Calculated properties

Within HSE06 hybrid DFT, the Al_Hf–Y_Hf pair in HfO₂ in Pca2₁ (charge -1, spin 1/2, about C1 symmetry, nucleus: Hf with 7 O at 2.06 to 2.30 Å, 3.58 Å from the atom with the most spin) (remark: this charge is never the stable one; the electron may be partly the host's own) is found to have a net spin within the atom's Voronoi cell of -0.001 electrons and a d-orbital spin population in the atom's PAW sphere of -0.002 electrons. a vacant N site near the interface of Si₃N₄ on both polar faces of GaN (0.8 Å into the GaN from interface 2 (N-face (0001̄) GaN against Si₃N₄), site bonded to 3 Ga + 1 Si) was studied in HSE06 hybrid DFT (remark: one site in one model; a metastable level; this method missed its lab check), where its vertical trap level above EV of GaN, charge state +1 → 0 equals 3.48 eV, its lattice relaxation energy following the vertical +1 → 0 transition equals 0.78 eV, its vertical trap level above EV of GaN, charge state 0 → +1 equals 1.86 eV, its lattice relaxation energy following the vertical 0 → +1 transition equals 0.84 eV and its configuration-coordinate difference ΔQ between the +1 and 0 charge states equals 3.3 amu^½ Å. Within a mean-field microkinetic model on r2SCAN+rVV10//rev-vdW-DF2 (worse than guessing on published processes), thermal (plasma-free) ALD of W on W(110), W(CO)₆ + HCHO chemistry (doses: 10 Pa for 2 s then 100 Pa for 10 s, with 5 s purges) (remark: this model missed its lab check; the model has no sink for the precursor's carbon, so any that stays limits growth; saturation is unsure, as dense layers rebuild the surface; no growth of W, with solid C favoured; that may be false, as this functional puts deposition too far uphill) is found to have a net per-cycle W growth at 100 °C of 0.00 atoms/nm², a net per-cycle W growth at 200 °C of 0.00 atoms/nm², a net per-cycle W growth at 300 °C of 0.00 atoms/nm² and a net per-cycle W growth at 400 °C of 0.00 atoms/nm². The reaction Si-C + CH3OH → Si-OCH3 + H-C of one molecule with one Si-C bond in hydrogenated amorphous silicon carbide (SiC:H) with 42% H (modelled as Si40C44H60) (at one 1.89 Å bond picked as typical, with the attacked Si bonded to 4 C, and the leaving C to 2 H and 2 Si at angles of 105°, 107° and 115° to the bond, in the product) was studied in r2SCAN+rVV10 (remark: the glass is a bond-switching model; other bonds change too), where its Si···C separation of the attacked centre and the leaving atom equals 4.48 angstrom, its r(Si_attacked–O_molecule) equals 1.86 angstrom, its distance between the attacking molecule's oxygen and the transferring hydrogen equals 3.76 angstrom and its leaving C–transferred H separation equals 1.10 angstrom. Within r2SCAN meta-GGA, an O atom (bonded to 1 In, 2 Ga and 1 Zn; 2.41 Å from the defect) at an O vacancy holding one H (charge +1; as H on metal; the missing O was bonded to 1 In, 1 Ga and 1 Zn; nearest metals Ga at 2.1 Å, Zn at 2.1 Å, In at 2.7 Å, Ga at 2.7 Å and Zn at 3.1 Å) in amorphous 1:4:1 indium-gallium-zinc oxide (remark: such values missed their lab check; a learned potential made the glass) is found to have a ¹⁷O quadrupole coupling constant (C_Q) of -1.49 MHz and a quadrupolar asymmetry parameter ηQ of 0.68. the gas-phase dissociative ionization e⁻ + Y(vinyl)3 → Y(vinyl)2⁺ + C2H3 + 2 e⁻ was studied in CCSD(T)//ωB97X-D3(BJ) (remark: not checked against measurements), where its minimum energy thermochemically required for the reaction at 0 K equals 8.92 eV. the reaction Ni(acac)2* → Ni(acac)* + acac* on Al/Ni-terminated NiAl(110) precovered with 21.9 Ni per nm² (1.64 nm² cell, acac: acetylacetonate) was studied in optB88-vdW//rev-vdW-DF2 (remark: the same calculation in rev-vdW-DF2 missed its lab check on clean surfaces' barriers; only an estimate, as no saddle converged), where its ETS relative to the gas-phase reactant equals -2.44 eV. Within ωB97X-V, the saddle point for the gas-phase WH(O)Cl₃ + SiH₄ → WH₂(O)Cl₂ + SiH₃Cl ligand-exchange reaction (singlet reaction channel) is found to have an incipient Si–Cl bond distance of 2.48 angstrom and a MBO of the forming Si–Cl bond of 0.51. Within DD-r2SCAN, Cr_La in A-type La₂O₃ (net magnetization 1 μB (q = +4), 0 μB (q = +3)) (remark: an unsure charge correction; the host itself traps this carrier about as well) is found to have an ε(3+/4+) − Ev of 0.87 eV and an Ec − ε(3+/4+) of 5.16 eV. Within DFT (PBEsol), Ta at the coincidence interface of Rh(111) with Ta-terminated WC-type TaN(0001) (interfacial solute density of one atom per 1.00 nm², 16:13 surface cells in coincidence at 13.9°, TaN side strained by 1.5% and 1.5%) (remark: not checked against measurements; an idealized interface, with no sites tried inside the TaN) is found to have a lowest segregation energy, referenced to a substitutional site in bulk Rh (negative values favour segregation) of 0.14 eV. Ta_Ga in ordered Ga₀.₇₅Al₀.₂₅P in P4̄3m (atomically ordered alloy, growth limit most favourable to defect formation, tantalum and gallium chemical potentials of -1 and 0 eV, respectively, measured from the elements) was studied in r2SCAN with HSE06 band edges (remark: the defect may not keep this charge in a larger cell; not checked against measurements), where its formation energy E_f of the defect with charge -2 for a Fermi level at the top of the valence band equals 7.96 eV. Within PBEsol on HSE06 geometries, the Ca_Ga–Mn_Ga pair in wurtzite GaN (charge -1, spin 2, about Cs symmetry, nucleus: N with 1 Mn at 1.87 Å, 2 Ga at 1.91 Å and 1 Ca at 2.26 Å, 1.87 Å from the atom with the most spin) is found to have a ¹⁴N isotropic hyperfine coupling constant of 0.81 MHz, a nitrogen-14 anisotropic hyperfine parameter (A∥ − a)/2 of -1.40 MHz, an e²Qq/h (¹⁴N) of -1.84 MHz and a net spin within the atom's Voronoi cell of 0.039 electrons. Within LAK on r2SCAN geometries, a Zn atom (bonded to 4 O; 2.36 Å from the defect) at interstitial H (charge -1; as H on metal; nearest metals Zn at 1.6 Å, In at 2.2 Å, Zn at 2.4 Å, Zn at 3.1 Å and In at 3.3 Å) in non-crystalline In-Zn oxide of metal composition In:Zn = 1:2 (remark: such values missed their lab check; a learned potential made the glass; usually not the lowest form at this charge) is found to have a ⁶⁷Zn quadrupolar coupling constant C_Q of 18.6 MHz. Within RPBE ΔSCF on r2SCAN+rVV10 geometries, a C atom (in C10H8Mg; bonded to H and 2 C, and to 3 Ta of the surface) of reacted MgCp2 (split into C10H8Mg (on Ta) and 2 × H (on Ta)) on clean Ta(110) surface (adsorbate coverage of 0.81 per nm²) (remark: not checked against measurements; other products may be lower) is found to have a core-level C 1s binding-energy shift (relative to C bonded to H, 2 C and Mg in gaseous MgCp2, after adding the adsorbate-free surface's work function) of -0.55 eV. Hf(MeCp)2(CH3) adsorbed on Hf/N-terminated HfN(100) was studied in optB88-vdW//rev-vdW-DF2 (remark: the same calculation in rev-vdW-DF2 missed its lab check), where its formation energy, ΔE_form, using solid Hf, CH₄ gas and H₂ gas as references equals 9.70 eV. Within r2SCAN on HSE06 geometries, Tc_Si in 4H-SiC (4H polytype, charge 0, spin 1/2, on the quasi-cubic site of Si, about C1 symmetry, nucleus: Tc with 4 C at 1.97 to 2.04 Å, part of the defect and with the most spin) (remark: not checked against measurements) is found to have a ⁹⁹Tc quadrupole coupling χ = eQV_zz/h of -34.2 MHz.